DFT results

r2SCAN-D4//ωB97X-D3(BJ) gives the gas-phase reaction CH3CH2OH + SiF(OSiH3)3 → HF + Si(OSiH3)3(OCH2CH3) (second reactant: a molecular model of a fluoride; surface modeled: silica) (remark: not checked against measurements) an enthalpy barrier at 298 K with respect to the free reactants on the singlet potential energy surface of 67.8 kJ mol⁻¹.
r2SCAN ΔSCF on r2SCAN+rVV10 geometries predicts that a Si atom (in Cl2Si; bonded to 2 Cl, and to 3 Ru of the surface) of reacted Si2Cl6 (split into ClSi (on Ru), 3 × Cl (on Ru) and Cl2Si (on Ru)) on clean (0001) surface of ruthenium (adsorbed at an areal density of 0.99/nm²) (remark: its lab check passed, but had no case like this; other products may be lower) has a Si 2p3/2 core-level binding energy relative to E<sub>F</sub> (calibrated against one experimental peak) of 100.60 eV.